First-principles data

formula & symmetry & method & result \\
\hline
Heusler Ru$_2$TiSn & Fm$\bar{3}$m & DFT (r2SCAN) & average Bader volume of Ru 18.2 Å^3; average Bader volume of Ti 9.3 Å^3; average Bader volume of Sn 15.4 Å^3 \\
Nb2VCo9 & P4/mmm & DFT (r2SCAN) & average Bader volume of Nb 12.0 Å^3; average Bader volume of V 9.0 Å^3; average Bader volume of Co 11.7 Å^3 \\
hexagonal Sc$_4$GaSiC$_2$ & P$\bar{6}$m2 & DFT (r2SCAN) & average Bader volume of Sc 10.6 Å^3; average Bader volume of Ga 29.7 Å^3; average Bader volume of Si 27.9 Å^3; average Bader volume of C 17.2 Å^3 \\
tetragonal BaLa$_5$In$_4$ & P4/mmm & DFT (r2SCAN) & average Bader volume of Ba 42.9 Å^3; average Bader volume of La 31.9 Å^3; average Bader volume of In 36.7 Å^3 \\
MgPtSbO6 & P-31c & DFT (r2SCAN) & average Bader volume of Mg 5.0 Å^3; average Bader volume of Pt 11.8 Å^3; average Bader volume of Sb 9.1 Å^3; average Bader volume of O 12.7 Å^3 \\
tetragonal RbKSnCl$_4$ & I4mm & r2SCAN+rVV10 & average Bader volume of Rb 31.4 Å^3; average Bader volume of K 24.4 Å^3; average Bader volume of Sn 20.4 Å^3; average Bader volume of Cl 37.4 Å^3 \\
hexagonal BaZn$_2$In$_9$ & P6/mmm & DFT (r2SCAN) & average Bader volume of Ba 32.7 Å^3; average Bader volume of Zn 17.3 Å^3; average Bader volume of In 28.3 Å^3 \\
orthorhombic Ca$_2$InSn$_5$ & Pbam & DFT (r2SCAN) & average Bader volume of Ca 14.4 Å^3; average Bader volume of In 27.8 Å^3; average Bader volume of Sn 31.0 Å^3 \\
CaAg(SO4)2 & P-1 & DFT (r2SCAN) & average Bader volume of Ag 18.4 Å^3; average Bader volume of Ca 12.1 Å^3; average Bader volume of S 3.4 Å^3; average Bader volume of O 14.9 Å^3 \\
triclinic C$_{12}$H$_{14}$FeN$_2$O$_2$S$_2$ & P$\bar{1}$ & r2SCAN+rVV10 & average Bader volume of N 9.6 Å^3; average Bader volume of H 6.3 Å^3; average Bader volume of Fe 8.2 Å^3; average Bader volume of C 9.0 Å^3; average Bader volume of O 20.2 Å^3; average Bader volume of S 27.9 Å^3 \\
cubic lanthanum manganite & Pm$\bar{3}$m & r2SCAN+U & average Bader volume of La 17.9 Å^3; average Bader volume of Mn 7.0 Å^3; average Bader volume of O 11.6 Å^3 \\
trigonal ZrTiSnC & P$\bar{3}$m1 & DFT (r2SCAN) & average Bader volume of Zr 14.0 Å^3; average Bader volume of Ti 10.2 Å^3; average Bader volume of Sn 27.4 Å^3; average Bader volume of C 14.4 Å^3 \\
α-yttrium dicarbide & - & DFT (r2SCAN) & average Bader volume of Y 13.7 Å^3; average Bader volume of C 14.1 Å^3 \\
monoclinic Ca$_2$GaGeAs & P2$_1$/m & r2SCAN+rVV10 & average Bader volume of Ca 15.2 Å^3; average Bader volume of Ga 23.2 Å^3; average Bader volume of Ge 38.6 Å^3; average Bader volume of As 35.3 Å^3 \\
hexagonal NbRhIn & P6$_3$/mmc & DFT (r2SCAN) & average Bader volume of Nb 15.3 Å^3; average Bader volume of Rh 19.2 Å^3; average Bader volume of In 16.6 Å^3 \\
tetragonal BaHg$_2$F$_8$ & I422 & DFT (r2SCAN) & average Bader volume of Ba 24.9 Å^3; average Bader volume of Hg 16.7 Å^3; average Bader volume of F 15.7 Å^3 \\
cubic Pt$_3$Bi$_2$Se$_2$ & I2$_1$3 & DFT (r2SCAN) & average Bader volume of Pt 21.8 Å^3; average Bader volume of Bi 23.8 Å^3; average Bader volume of Se 23.2 Å^3 \\
cubic Sc$_3$Ni$_6$Zn$_2$ & Im$\bar{3}$m & DFT (r2SCAN) & average Bader volume of Sc 13.3 Å^3; average Bader volume of Ni 13.8 Å^3; average Bader volume of Zn 16.6 Å^3 \\
monoclinic Cs$_2$K$_3$TlBr$_6$ & C2/m & r2SCAN+rVV10 & average Bader volume of Cs 39.3 Å^3; average Bader volume of K 22.4 Å^3; average Bader volume of Tl 35.5 Å^3; average Bader volume of Br 46.7 Å^3 \\
triclinic C$_{32}$H$_{28}$N$_{10}$O$_4$S$_2$ & P$\bar{1}$ & r2SCAN+rVV10 & average Bader volume of C 10.5 Å^3; average Bader volume of H 5.7 Å^3; average Bader volume of O 17.8 Å^3; average Bader volume of N 15.6 Å^3; average Bader volume of S 5.6 Å^3 \\
monoclinic Fe$_2$Rh$_5$Pt$_5$ & C2/m & DFT (r2SCAN) & average Bader volume of Fe 9.6 Å^3; average Bader volume of Rh 14.0 Å^3; average Bader volume of Pt 16.3 Å^3 \\
orthorhombic Ni$_5$PdCu$_6$ & Immm & DFT (r2SCAN) & average Bader volume of Ni 11.1 Å^3; average Bader volume of Pd 15.0 Å^3; average Bader volume of Cu 10.9 Å^3 \\
tetragonal La$_2$Nb$_2$O$_5$Se$_2$ & I4/mmm & DFT (r2SCAN) & average Bader volume of La 18.8 Å^3; average Bader volume of Nb 11.1 Å^3; average Bader volume of O 15.0 Å^3; average Bader volume of Se 29.0 Å^3 \\
orthorhombic CaAuGa$_4$ & Cmcm & DFT (r2SCAN) & average Bader volume of Ca 13.7 Å^3; average Bader volume of Au 24.6 Å^3; average Bader volume of Ga 19.2 Å^3 \\